{"formula": "Fe2Pt2Ni5", "sg": "C2/m, No. 12", "xc": "PBEsol", "electronic density of states near the Fermi level (within about 0.2 eV) [states/eV per atom]": 1.106, "spin polarization near the Fermi level [%]": -66.76, "shear modulus (VRH average) [GPa]": 88.51, "VRH-averaged elastic modulus E [GPa]": 235.2, "largest on-site spin moment [μB]": 2.776, "VRH Poisson's ratio": 0.329}
{"formula": "TiBi4", "sg": "P4/mcc", "case": "(100) surface, 13.9 Å film", "xc": "HSE06", "remark": "doubtful", "electronic density of states near the Fermi level (within about 0.2 eV) [states/eV per atom]": 0.592}
{"formula": "Ir5RhAl6(0 1 0) surface", "sg": "Cmmm, No. 65", "case": "19.0 Å film", "xc": "HISS", "electronic density of states near the Fermi level (within about 0.2 eV) [states/eV per atom]": 0.167}
{"formula": "NbWS3Se", "sg": "P21/m, No. 11", "case": "freestanding sheet, 2 layers", "xc": "LDA", "electronic density of states near the Fermi level (within about 0.2 eV) [states/eV per atom]": 0.455}
{"formula": "CoAl12(0 0 1) surface", "sg": "Im-3, No. 204", "case": "7.4 Å film", "xc": "PBEsol", "remark": "doubtful: the k-mesh, or the interpolation on it, may be too coarse", "electronic density of states near the Fermi level (within about 0.2 eV) [states/eV per atom]": 0.500}
{"formula": "NiTa2S6", "sg": "C2/m, No. 12", "case": "freestanding sheet, 1 layer", "xc": "r2SCAN+D3(BJ)", "electronic density of states near the Fermi level (within about 0.2 eV) [states/eV per atom]": 0.133}
{"formula": "InGaNAs", "sg": "P3m1, No. 156", "xc": "PBEsol", "electronic density of states near the Fermi level (within about 0.2 eV) [states/eV per atom]": 0.110}
{"formula": "gamma-MoNi3(0 0 1) surface", "case": "4.4 Å film", "xc": "OFR2", "electronic density of states near the Fermi level (within about 0.2 eV) [states/eV per atom]": 0.733}
{"formula": "YZr2Ga(0 0 1) surface", "sg": "Cmcm, No. 63", "case": "8.3 Å film", "xc": "HSE06", "electronic density of states near the Fermi level (within about 0.2 eV) [states/eV per atom]": 0.743}
{"formula": "Ti3SiC(0 0 1) surface", "sg": "Pnma, No. 62", "case": "17.6 Å film", "xc": "r2SCAN", "electronic density of states near the Fermi level (within about 0.2 eV) [states/eV per atom]": 0.705}
{"formula": "Hf5CoZn4(1 1 0) surface", "sg": "P4/mmm, No. 123", "case": "9.1 Å film", "xc": "LDA", "electronic density of states near the Fermi level (within about 0.2 eV) [states/eV per atom]": 0.952}
{"formula": "Zr3Al2(1 0 0) surface", "sg": "P42/mnm, No. 136", "case": "3.8 Å film", "xc": "vdW-DF2", "electronic density of states near the Fermi level (within about 0.2 eV) [states/eV per atom]": 1.545}
{"formula": "Fe2Co3Ni2", "sg": "C2/m", "xc": "PBEsol", "electronic density of states near the Fermi level (within about 0.2 eV) [states/eV per atom]": 0.920, "spin polarization near the Fermi level [%]": -58.35, "shear modulus (VRH average) [GPa]": 101.9, "VRH-averaged elastic modulus E [GPa]": 266.0, "largest on-site spin moment [μB]": 2.571, "VRH Poisson's ratio": 0.305}
{"formula": "V2Mo(1 1 0) surface", "sg": "I4/mmm, No. 139", "case": "10.6 Å film", "xc": "r2SCAN+SOC", "electronic density of states near the Fermi level (within about 0.2 eV) [states/eV per atom]": 1.014}
{"formula": "ScZrZn3", "case": "slab cut parallel to the (010) plane, about 13 Å thick (on the ordered crystal's own axes)", "xc": "vdW-DF-cx", "electronic density of states near the Fermi level (within about 0.2 eV) [states/eV per atom]": 0.882}
{"formula": "IrRhGe4(1 1 0) surface", "sg": "I41/amd, No. 141", "case": "4.2 Å film", "xc": "LDA", "electronic density of states near the Fermi level (within about 0.2 eV) [states/eV per atom]": 0.493}
{"formula": "Mg2LaPd2", "sg": "I4/mmm, No. 139", "xc": "vdW-DF3-opt2", "electronic density of states near the Fermi level (within about 0.2 eV) [states/eV per atom]": 0.478}
{"formula": "Ba5Sr4Mg(1 1 0) surface", "sg": "P4/mmm, No. 123", "case": "12.3 Å film", "xc": "LDA", "remark": "doubtful", "electronic density of states near the Fermi level (within about 0.2 eV) [states/eV per atom]": 1.534}
{"formula": "Mg2Ir3Sb(10-10) surface", "sg": "P-3m1, No. 164", "case": "3.8 Å film", "xc": "HISS", "electronic density of states near the Fermi level (within about 0.2 eV) [states/eV per atom]": 0.540}
{"formula": "MnCoPtAl", "sg": "F-43m, No. 216", "xc": "LDA (VWN)", "electronic density of states near the Fermi level (within about 0.2 eV) [states/eV per atom]": 0.322, "average band velocity magnitude at EF [10⁵ m/s]": 5.488, "spin polarization near the Fermi level [%]": 38.63, "largest on-site spin moment [μB]": 3.280}
{"formula": "Ni3C(11-20) surface", "sg": "P6322, No. 182", "case": "6.8 Å film", "xc": "HISS", "electronic density of states near the Fermi level (within about 0.2 eV) [states/eV per atom]": 0.324}
{"formula": "ScHfIrCo(1 1 0) surface", "sg": "F-43m, No. 216", "case": "9.0 Å film", "xc": "PBEsol", "electronic density of states near the Fermi level (within about 0.2 eV) [states/eV per atom]": 0.599, "spin polarization near the Fermi level [%]": -3.02, "largest on-site spin moment [μB]": 0.412}
{"formula": "Hf2MoRu(1 1 0) surface", "sg": "P4/mmm, No. 123", "case": "11.4 Å film", "xc": "LDA", "electronic density of states near the Fermi level (within about 0.2 eV) [states/eV per atom]": 1.136}
{"formula": "PdNi2Sn4(0001) surface", "sg": "R-3m, No. 166", "case": "8.9 Å film", "xc": "PBEsol", "electronic density of states near the Fermi level (within about 0.2 eV) [states/eV per atom]": 0.560}